First-principles data

* RhAl in Pm-3m, free-standing 0.57 nm diameter [110] nanowire, 8 atoms per repeat, as Al4Rh4: r2SCAN (remark: this method missed its lab check on elements' work functions) work function 4.31 eV
* epitaxial Zn strained to the in-plane lattice of Hf(0001), 3 ML film: r2SCAN+rVV10 (remark: the slab's magnetism may be an artefact) work function 3.79 eV, minimum first-layer–substrate Hf distance 2.88 angstrom, top-layer spin magnetic moment per atom (Hirshfeld, absolute value) 0.00 μB
* N/Cu(110) with 8.4 N atoms nm⁻² adsorbed on the originally clean surface, in-plane supercell area: 0.72 nm2: r2SCAN+rVV10 (remark: a rebuilt layer, which a real surface needn't reach; this method missed its lab check on level shifts) work function 5.00 eV, change in work function from the unmodified surface 0.46 eV
* TiN in Fm-3m, substrate-free layer, 1.8 nm thick, parallel to the (110) plane, 12-atomic-layer-thick film: r2SCAN (remark: this method missed its lab check on elements' work functions; magnetic here, unlike the bulk, perhaps spuriously) work function 2.98 eV